Computed values

DFT-LDA run on Sc5Cl8 [C2/m], sheet, 2 layers finished: calculated energy band gap = 0.00 eV
r2SCAN meta-GGA run on Sn [Fm-3m], (001) surface, 9.5 Å film finished: calculated energy band gap = 0.00 eV; vs expt.: bulk Sn (α (gray tin), Fd-3m): band gap = 0.0 eV (zero-gap)
DFT (PBE) run on NbMoB4 [#71] finished: calculated energy band gap = 0.00 eV
SCAN run on InGaAlAs3 [#44] finished: calculated energy band gap = 0.81 eV
r2SCAN meta-GGA run on Li3PS4 [#121], (1 0 0) surface plane, 8.3 Å film finished: calculated energy band gap = 2.42 eV
RPBE run on Li3InGa, (11-20)-cut slab, about 9 Å thick finished: calculated energy band gap = 0.00 eV
PBE+rVV10L run on Ge2N2O [Imm2], (110) surface, 11.8 Å film finished: calculated energy band gap = 1.65 eV
r2SCAN meta-GGA run on ZrTiSi2, (100)-cut slab, about 10 Å thick (on the ordered crystal's own axes), with Hf for the outermost Zr finished: calculated energy band gap = 0.00 eV